DFT results

Crystal; System; Theory; Remark; Result
alpha-quartz SiO2(0001) bearing 9.7 geminal silanol groups per square nanometer; B atom (bonded to 3 Cl, and to O of the surface) of intact adsorbed BCl3, surface coverage 0.70 nm⁻²; HSE06 ΔSCF on r2SCAN+rVV10 geometries; not checked against measurements; core-level B 1s binding-energy shift (relative to B bonded to 3 Cl in gaseous BCl3) -1.24 eV
Si(100)-(2×1), with one H on each dimer atom; "B atom (in B2H5; bonded to 4 H and B) of the adsorbed product of the step Si-H* + B2H6 → Si-B2H5* + H2, coverage 0.85 per nm²"; r2SCAN ΔSCF on r2SCAN+rVV10 geometries; "not checked against measurements; the product may have lower forms; less sure, as electrons probably drifted into a level that the hole pulls down"; "core-level B 1s binding-energy shift (relative to B bonded to 4 H and B in gaseous B2H6) -2.07 eV; final-state (screening) part of the B 1s shift (relative to B bonded to 4 H and B in gaseous B2H6) -2.37 eV"